Calculated properties

Q: What does r2SCAN+U give for O4 Ti2 V1 (C2/m, monoclinic)?
A: The incompressibility is 148 GPa.

Q: What does r2SCAN give for orthorhombic tricopper germanide(021)?
A: The E_surf is 1.1 J/m².

Task: estimate the r2SCAN result for Cd2 S4 Si1(101) (I-42m, tetragonal).
Answer: E_surf 0.3 J/m²

Q: What does r2SCAN give for Al1 In1 Mn1 Se4 (I-4, tetragonal)?
A: The shear modulus is 17 GPa and the E is 44 GPa.

Task: estimate the r2SCAN+rVV10 result for Cd8Te7Se (F-43m).
Answer: incompressibility 44 GPa

Task: estimate the r2SCAN result for gallium(II) oxide (Imm2, orthorhombic).
Answer: magnetic moment per atom 0.0 μ_B/atom

Task: estimate the r2SCAN result for thiospinel nickel cobalt sulphide.
Answer: magnetic moment per atom 0.0 μ_B/atom

Q: What does r2SCAN give for Bi4 Pd15 Pt1(115) (P4/mmm, tetragonal)?
A: The E_surf is 1.1 J/m².

Task: estimate the the study of doping limits (r2SCAN, against HSE06's band edges) result for Ag2InGaTe2Se2 (C2).
Answer: n-type dopability limit below the conduction-band minimum (CBM) 0.05 eV, p-type Fermi level limit above Ev 0.07 eV and lesser of the p-type doping limit above EV and the n-type doping limit below EC 0.05 eV

Task: estimate the r2SCAN result for Al2 Cr2 Fe1 Mn1(103) (P4mm, tetragonal).
Answer: E_surf 1.7 J/m²

Q: What does band alignment (HSE06, as a correction to r2SCAN+rVV10) give for Ca3 Mo1 O6(11-20) (R-3, rhombohedral) (remark: from the mean of two faces 0.7 eV apart; about 0.6 eV more on a face of like energy)?
A: The HSE06 CBO vs. CdTe at the lowest-energy facet is 2.02 eV.

Task: estimate the HSE06 result for Ba2 Ge2 Te5 (Pna21, orthorhombic).
Answer: valence band complexity factor Nv*K* from HSE06 1.6, smallest eigenvalue of the HSE06 hole effective mass tensor 1.06 m_0, maximum effective mass of holes over all directions with the HSE06 hybrid functional 2.50 m_0, HSE06 minimum direct VB1–VB2 splitting near the VBM 0.00 eV, assured Nv*K* for holes (HSE06) 1.6 and assured HSE06 hole DOS effective mass 1.86 m_0

Q: What does r2SCAN give for Ga1 N1 O2 Zn2 (Cmc21, orthorhombic)?
A: The density ρ is 5.83 g/cm^3, the E_compound − E_competing phases is 18 meV per atom and the cohesion energy is 4.01 eV atom⁻¹.

Task: estimate the r2SCAN result for the (11-20) surface of SrMg5 (P6/mmm).
Answer: E_surf 0.7 J/m²

Task: estimate the r2SCAN+D4 result for As2 Se6 Te1(310) (C2/m, monoclinic).
Answer: VBM depth below vacuum 5.5 eV

Q: What does r2SCAN+rVV10 give for Zn4BeS5 (I-4m2)?
A: The mean atomic volume is 18 Å3/atom.

Task: estimate the r2SCAN+rVV10 result for Co3 Ge1 Nb2 (P63/mmc, hexagonal).
Answer: maximum local moment m_max 1.87 Bohr magnetons, volume magnetization μ0M 0.91 T, absolute spin polarisation at the Fermi level 18 % and energy by which FM order is favored over the best competing order 44 meV per magnetic atom

Task: estimate the r2SCAN result for Mn2 Pd3 (I4/mmm, tetragonal).
Answer: density ρ 9.63 g/cm^3, E_compound − E_competing phases 18 meV per atom, cohesion energy 4.23 eV atom⁻¹ and Fermi-level density of states 0.28 per eV per atom

Q: What does optB88-vdW give for La1 Li1 Sb1 (P4/nmm, tetragonal)?
A: The enthalpy of formation is -1.0 eV atom⁻¹.

Task: estimate the HSE06 result for In36ReTe18Se17 (P3m1).
Answer: calculated band gap 0.9 eV

Q: What does r2SCAN, against HSE06's band edges give for a cobalt-for-gallium substitution (CoGa) in Al3 Ga1 N4 (Pm, monoclinic)?
A: The donor transition level below the conduction band minimum is 3.80 eV, the acceptor charge transition level referenced to the VBM is 2.38 eV and the depth ΔE of the deepest defect level from the closer of Ec and Ev is 2.38 eV.

Task: estimate the HSE06 result for Cd1 K4 P2 (R-3m, rhombohedral).
Answer: calculated minimum vertical gap between the valence and conduction bands 1.56 eV and calculated Eg (with SOC) 1.47 eV

Q: What does HSE06 give for Ba6ScCr(BO3)6 (R-3)?
A: The calculated band gap is 5.4 eV.

Task: estimate the r2SCAN+rVV10 result for Rh3 Y1(20-21) (P63/mmc, hexagonal).
Answer: E_surf 2.3 J/m²

Q: What does r2SCAN give for the (103) surface of Gd2CuO4 (I4/mmm) (remark: may be polar)?
A: The E_surf is 1.2 J/m².

Q: What does r2SCAN give for a neutral oxygen monovacancy (VO) in La2 Mg1 O6 Pt1 (P21/c, monoclinic) (O-rich)?
A: The energy of formation is 3.4 eV.

Task: estimate the HSE06 result for Ag2MgGeTe4 (I-42m).
Answer: calculated minimum vertical gap between the valence and conduction bands 0.77 eV

Task: estimate the r2SCAN result for V2GaC MAX phase.
Answer: shear modulus 133 GPa and E 322 GPa

Q: What does r2SCAN give for Au1 Ba1 (Pnma, orthorhombic)?
A: The density ρ is 8.29 g/cm^3, the E_compound − E_competing phases is -32 meV per atom, the cohesion energy is 3.52 eV atom⁻¹ and the Fermi-level density of states is 0.64 per eV per atom.

Task: estimate the HSEsol result for Ag16 Al8 Bi1 Ga7 Se32 (I-4, tetragonal).
Answer: calculated Eg (with SOC) 1.36 eV, density ρ 5.48 g/cm^3 and E_compound − E_competing phases 15 meV per atom

Task: estimate the r2SCAN+rVV10 result for a neutral Ag vacancy in Rb2AgNbTe4 (Fddd).
Answer: change in total cell magnetization due to one vacancy 0.00 Bohr magnetons

Task: estimate the HSE06, as a correction to r2SCAN result for Nd2 O4(11-1) (C2/m, monoclinic) (remark: 4f levels left out).
Answer: HSE06 electron affinity 1.17 eV and HSE06 ionization potential 6.33 eV